Compound; Case; Method; Remark; ²⁹Si isotropic hf coupling (A_xx + A_yy + A_zz)/3 [MHz]; Axial component b of the ²⁹Si hyperfine tensor (A∥ = a + 2b) [MHz]
silicon (Si); Ge_Si–S_Si center, charge +1, spin 1/2, about C3v symmetry, nucleus: Si with 4 Si at 2.35 to 2.36 Å, 7.97 Å from the atom with the most spin, mean of 3 alike; PBEsol on HSE06 geometries; the isotropic part lacks core polarization; -11.2; -0.49
4H-silicon carbide; Ta_i center, 4H polytype, charge +2, spin 1/2, about Cs symmetry, nucleus: Si with 4 C at 1.84 to 2.01 Å and 1 Ta at 2.51 Å, 2.51 Å from the atom with the most spin, mean of 2 alike; hybrid DFT (HSE06); the isotropic part lacks core polarization; 16.0; -1.39